[r2SCAN+rVV10] Mg2CdTe3 in P3m1, #156: crystal density = 4.45 g/cm3, decomposition energy ΔE_d (compound minus competing phases) = 2 meV atom⁻¹, cohesive energy of the solid = 2.94 eV per atom
[DFT-r2SCAN] Zr2SiSe in P63/mmc: crystal density = 5.92 g/cm3, decomposition energy ΔE_d (compound minus competing phases) = 74 meV atom⁻¹, cohesive energy of the solid = 5.83 eV per atom, DOS at E_F = 0.31 per eV per atom
[DFT-r2SCAN] GaSiPN4 in R3, #146: crystal density = 4.06 g/cm3, decomposition energy ΔE_d (compound minus competing phases) = -80 meV atom⁻¹, cohesive energy of the solid = 5.15 eV per atom
[DFT-r2SCAN] Zr3Si4Se in Pmmn, #59: crystal density = 5.45 g/cm3, decomposition energy ΔE_d (compound minus competing phases) = 9 meV atom⁻¹, cohesive energy of the solid = 5.72 eV per atom, DOS at E_F = 0.28 per eV per atom
[DFT-r2SCAN] SrThTa2O8 in P2, #3: crystal density = 8.28 g/cm3, cohesive energy of the solid = 7.34 eV per atom
[DFT-r2SCAN] TaSi2N4 in P63/mmc: crystal density = 6.44 g/cm3, decomposition energy ΔE_d (compound minus competing phases) = 104 meV atom⁻¹, cohesive energy of the solid = 6.38 eV per atom
[DFT-PBEsol] GaNbO4 in I41md: crystal density = 5.78 g/cm3, decomposition energy ΔE_d (compound minus competing phases) = 57 meV atom⁻¹
[DFT-r2SCAN] ordered Ta0.5Nb0.5MoCN in Pmm2, #25: crystal density = 10.14 g/cm3, decomposition energy ΔE_d (compound minus competing phases) = 33 meV atom⁻¹, cohesive energy of the solid = 7.03 eV per atom, DOS at E_F = 0.10 per eV per atom
[DFT-r2SCAN] nickeline (NiAs) in P63/mmc: crystal density = 7.87 g/cm3, decomposition energy ΔE_d (compound minus competing phases) = 8 meV atom⁻¹, cohesive energy of the solid = 4.05 eV per atom, DOS at E_F = 0.46 per eV per atom [experiment: density 7.78 g/cm³ (nickeline, from specific gravity)]
[DFT-r2SCAN] LaP3N6 in Pbca, #61: crystal density = 3.94 g/cm3, decomposition energy ΔE_d (compound minus competing phases) = -24 meV atom⁻¹, cohesive energy of the solid = 5.23 eV per atom
[DFT-r2SCAN] GaGeSiP in R3m, #160: crystal density = 4.00 g/cm3, decomposition energy ΔE_d (compound minus competing phases) = 64 meV atom⁻¹, cohesive energy of the solid = 3.89 eV per atom
[rev-vdW-DF2] tungstenite (WS2) in P6_3/mmc, #194: crystal density = 7.61 g/cm3, decomposition energy ΔE_d (compound minus competing phases) = -893 meV atom⁻¹ [experiment: density 7.6 g/cm³]
[DFT-r2SCAN] Ac3Os in R-3, #148: crystal density = 8.58 g/cm3, cohesive energy of the solid = 4.74 eV per atom, DOS at E_F = 0.857 per eV per atom
[r2SCAN+rVV10] AgBi5Te2 in R3m, #160: crystal density = 8.99 g/cm3, decomposition energy ΔE_d (compound minus competing phases) = 43 meV atom⁻¹, cohesive energy of the solid = 2.69 eV per atom, DOS at E_F = 0.103 per eV per atom
[r2SCAN+rVV10] KAgSe2 in Imma, #74: crystal density = 4.98 g/cm3, cohesive energy of the solid = 2.85 eV per atom, DOS at E_F = 0.451 per eV per atom
[DFT-r2SCAN] HfO2 in Pca21: crystal density = 10.47 g/cm3, decomposition energy ΔE_d (compound minus competing phases) = 20 meV atom⁻¹, cohesive energy of the solid = 7.80 eV per atom [experiment: HfO2 (phase not stated): density 10.108 g/cm³ (X-ray diffraction), cohesive energy 7.815 eV per atom (heats of formation)]
[DFT-r2SCAN] TaMo3 in P4/mmm, #123: crystal density = 12.07 g/cm3, decomposition energy ΔE_d (compound minus competing phases) = 15 meV atom⁻¹, cohesive energy of the solid = 6.34 eV per atom, DOS at E_F = 0.41 per eV per atom
[r2SCAN+rVV10] ordered MgHfTe2I0.5Br1.5 in P-3m1, #164: crystal density = 5.85 g/cm3, decomposition energy ΔE_d (compound minus competing phases) = 15 meV atom⁻¹, cohesive energy of the solid = 4.01 eV per atom
[DFT-HSE06] KTmO2 in P6_3/mmc, #194: crystal density = 6.47 g/cm3, decomposition energy ΔE_d (compound minus competing phases) = -149 meV atom⁻¹
[DFT-r2SCAN] WO3 in P31m: crystal density = 6.36 g/cm3, decomposition energy ΔE_d (compound minus competing phases) = 13 meV atom⁻¹, cohesive energy of the solid = 6.42 eV per atom [experiment: WO3 (P21/c): density 7.16 g/cm³ (specific gravity), cohesive energy 2439.8 kJ/mol (enthalpy of atomisation at 298.15 K)]
[DFT-r2SCAN] PtCd in P4/mmm: crystal density = 15.01 g/cm3, decomposition energy ΔE_d (compound minus competing phases) = -56 meV atom⁻¹, cohesive energy of the solid = 3.77 eV per atom, DOS at E_F = 0.26 per eV per atom
[DFT-r2SCAN] LiSr2AgB2S6 in P2_1/c, #14: crystal density = 3.19 g/cm3, decomposition energy ΔE_d (compound minus competing phases) = 30 meV atom⁻¹, cohesive energy of the solid = 4.42 eV per atom
[DFT-HSE06] CaZnSi7P2 in R3m: crystal density = 2.70 g/cm3, decomposition energy ΔE_d (compound minus competing phases) = 162 meV atom⁻¹
[DFT-r2SCAN] SiB4As3 in I-42m, #121: crystal density = 4.56 g/cm3, decomposition energy ΔE_d (compound minus competing phases) = 180 meV atom⁻¹, cohesive energy of the solid = 4.72 eV per atom, DOS at E_F = 0.19 per eV per atom